Computed values

## Ge7C [Amm2]
SevenNet-l3i5 (machine-learned potential) results
lowest optical phonon at the zone centre (negative if imaginary): 49.15 cm⁻¹

## LiAg3 [Pm-3m, cubic]
DFT-r2SCAN results
lowest optical phonon at the zone centre (negative if imaginary): 104.5 cm⁻¹

## CrTiMoN3 [P3m1, trigonal]
MACE-MPA-0 (machine-learned potential) results
lowest optical phonon at the zone centre (negative if imaginary): 46.12 cm⁻¹

## ordered TiSi0.5Ge0.5 [C2/m, monoclinic], (001)-plane biaxial strain: +2.4%
DFT-PBE results
lowest optical phonon at the zone centre (negative if imaginary): 78.74 cm⁻¹